First-principles data

With r2SCAN+rVV10, we obtain for HfO₂:Ce (Pca2₁, Ce on 37.5% of cation sites) (no applied stress, one SQS realization with cell contents Hf₂₀Ce₁₂O₆₄) (remark: not checked against measurements; the polar phase is strongly distorted) a ⟨ε∞⟩ of 5.55.